PBEsol run on strontium sulfate (SrSO₄) (Ia-3d, no. 230) finished: shear modulus = 23 GPa, Young's modulus = 59 GPa [lab value: SrSO4 (celestite, Pnma): shear modulus 21.4 GPa (isotropic polycrystal average)]
r2SCAN run on CuGeAsS (R3m) finished: shear modulus = 40 GPa, Young's modulus = 102 GPa
r2SCAN run on ordered Ga₀.₇₅Al₀.₂₅N (P-43m, no. 215) finished: shear modulus = 117 GPa, Young's modulus = 293 GPa
r²SCAN+rVV10 run on Ca₁₀Bi₄O₃ (I4/mmm, no. 139) finished: shear modulus = 27 GPa, Young's modulus = 69 GPa
r²SCAN+U run on MgVO₂ (R-3m, no. 166) finished: shear modulus = 121 GPa, Young's modulus = 295 GPa
r2SCAN run on Sc4Pt12Be (Im-3m) finished: shear modulus = 74 GPa, Young's modulus = 199 GPa
r2SCAN run on Mg₃Hf₄N₈ (R-3m, no. 166) finished: shear modulus = 104 GPa, Young's modulus = 258 GPa
r2SCAN run on UTaC2 (R-3m) finished: shear modulus = 153 GPa, Young's modulus = 375 GPa
r²SCAN+rVV10 run on Ba₃GeO (Im-3, no. 204) finished: shear modulus = 25 GPa, Young's modulus = 63 GPa
r²SCAN+rVV10 run on beta-trilithium arsenate finished: shear modulus = 41 GPa, Young's modulus = 104 GPa
r2SCAN run on TaO2F (R32) finished: shear modulus = 70 GPa, Young's modulus = 173 GPa
r2SCAN run on TlAlAs₂S₅ (P1, no. 1) finished: shear modulus = 7 GPa, Young's modulus = 19 GPa
r2SCAN run on Ru7IrB16 (Pmm2) finished: shear modulus = 162 GPa, Young's modulus = 411 GPa
r2SCAN run on Ac₃AlTe₆ (Cmc2₁, no. 36) finished: shear modulus = 15 GPa, Young's modulus = 39 GPa
r2SCAN run on Ca₂BiBr (I4₁/amd, no. 141) finished: shear modulus = 16 GPa, Young's modulus = 40 GPa
r²SCAN+rVV10 run on ordered CaMg₀.₂Cd₀.₈O₂ (C2/m, no. 12) finished: shear modulus = 68 GPa, Young's modulus = 174 GPa
r²SCAN+rVV10 run on HfGeSe₄ (P2₁/c, no. 14) finished: shear modulus = 22 GPa, Young's modulus = 54 GPa
r²SCAN+U run on CuCo7(TeO4)(SO4)7 (P1) finished: shear modulus = 36 GPa, Young's modulus = 93 GPa
r2SCAN run on CsGa₄O(OH)₃F₈ (Cm, no. 8) finished: shear modulus = 41 GPa, Young's modulus = 104 GPa
LDA run on Pt₂CuHg₂ (Cmmm, no. 65) finished: shear modulus = 40 GPa, Young's modulus = 110 GPa
r2SCAN run on ScTi₆Ru₇ (R-3, no. 148) finished: shear modulus = 110 GPa, Young's modulus = 281 GPa
r²SCAN+rVV10 run on ordered Ga₀.₅Al₀.₅AsO₄ (P-1, no. 2) finished: shear modulus = 141 GPa, Young's modulus = 356 GPa
r2SCAN run on CuNbF₈ (P2/c, no. 13) finished: shear modulus = 13 GPa, Young's modulus = 32 GPa
r2SCAN run on alpha-titanium monoxide finished: shear modulus = 122 GPa, Young's modulus = 305 GPa
r²SCAN+D4 run on BiCu₂SbS₄ (Pmc2₁, no. 26) finished: shear modulus = 29 GPa, Young's modulus = 74 GPa
r²SCAN+rVV10 run on Cd₃TeSe₂ (I-4m2, no. 119) finished: shear modulus = 14 GPa, Young's modulus = 38 GPa
r2SCAN run on FeBe (P4/mmm, no. 123) finished: shear modulus = 88 GPa, Young's modulus = 223 GPa
r²SCAN+U run on Li3Co2Fe3O8 (Im-3m) finished: shear modulus = 80 GPa, Young's modulus = 204 GPa
r2SCAN run on Nb₆CuTe (Pm-3, no. 200) finished: shear modulus = 57 GPa, Young's modulus = 155 GPa
r2SCAN run on sodium orthotantalate (Na₃TaO₄) (P4₁22, no. 91) finished: shear modulus = 52.9 GPa, Young's modulus = 130 GPa
r²SCAN+U run on Cu₂MoO₄ (P4/nbm, no. 125) finished: shear modulus = 18 GPa, Young's modulus = 50 GPa
r²SCAN+rVV10 run on Cs2UO4 (Pbam) finished: shear modulus = 21 GPa, Young's modulus = 55 GPa